With optB86b-vdW on r²SCAN geometries, we obtain for dissolved Zn in Nb₂N in P-31m (rich limits set by the pure elements or spontaneous vacancies, ignoring other compounds) (remark: the same calculation in r2SCAN missed its lab check) an equilibrium activation energy of diffusion by Nb vacancies, from its most stable site (Nb-rich) of 5.95 eV and an equilibrium activation energy of diffusion by Nb vacancies, from its most stable site (N-rich) of 4.38 eV.